Simulation summary

tetragonal SnTaSc2Ba4O12 (I4/mmm) / SevenNet-l3i5 (machine-learned potential) / volume 15 Å³/atom
tetragonal Ti2LaO6 (I-42m) / DFT (r2SCAN) / volume 13 Å³/atom
tetragonal Ti2Cd2TlCs3O8 (P-4) / DFT-LDA / volume 19 Å³/atom
cubic RuOs3Ti2Si2 (Pn-3m) / DFT (PBEsol) / volume 13 Å³/atom
Y2ZnGe (C2/m) / vdW-DF3-opt1 / volume 22 Å³/atom
Co3AlCu3 (Cm) / EAM (force field) / volume 12 Å³/atom
triclinic Pt2Ti2S6TeSe (P1) / rVV10 / volume 21 Å³/atom
hexagonal In2SrN2 (P63/mmc) / r2SCAN+D3(BJ)+SOC / volume 17 Å³/atom
rhombohedral Mo2V3Nb2 (R-3m) / DFT (r2SCAN) / volume 15 Å³/atom
monoclinic Nb2Ta4C5 (C2/m) / DFT (PBEsol) / volume 12 Å³/atom
monoclinic MoW2Se3STe2 (Cm) / rev-vdW-DF2 / volume 22 Å³/atom
tetragonal NiLiNaKO2 (I-4m2) / PET-OMat-S (machine-learned potential) / volume 15 Å³/atom
orthorhombic ordered W0.25Mo0.75C (Pmn21) / DFT (r2SCAN) / volume 10 Å³/atom
orthorhombic Ni3Co4Ru (Pmm2) / PET-OMat-S (machine-learned potential) / volume 11 Å³/atom
Ge2Sb2SeTe4 (Cm) / DFT (r2SCAN) / volume 31 Å³/atom
orthorhombic CuCo5Pt2 (Cmmm) / hybrid DFT (HSE06) (remark: doubtful: it relaxed to a cell whose proportions differ from the given one's by over 8%) / volume 13 Å³/atom